Simulation summary

CuSrF6 (R-3m), (11-20) facet, outermost layer 2 F, subsurface SrCuF2; r2SCAN (remark: The work function lies outside the usual range, so it may be wrong); surface energy 0.21 J/m2